1. LaPtNiSn (R3m): r²SCAN mass density 9.851 g cm⁻³, average nearest-neighbour interatomic distance 2.693 Å, unit-cell parameter a 4.490 Å, unit-cell parameter c 14.81 Å, average Sn-site bond length (6 nearest neighbors) 2.656 Å